1. W replacing Ga near the interface of an amorphous Al2O3 layer on amorphous InGa3Zn2O8, 0.6 Å into the amorphous InGa3Zn2O8 from interface 1, at a site bonded to 4 O, Fermi level at the VBM of amorphous InGa3Zn2O8, against bcc W and α-Ga: HISS (remark: one site in one model; includes a wider rearrangement of the stack; a lower state of another sort isn't counted; not converged with the cell's size; a hybrid's energy for a metal is a doubtful reference; not checked against measurements) ΔHf (q = +3) -10.07 eV
2. In replacing Al near the interface of an amorphous Al2O3 layer on amorphous InGaZnO4, 2.0 Å into the amorphous Al2O3 from interface 2, at a site bonded to 4 O, Fermi level at the VBM of amorphous InGaZnO4, against tetragonal In and fcc Al: r2SCAN meta-GGA (remark: one site in one model; not checked against measurements) ΔHf (q = 0) 4.84 eV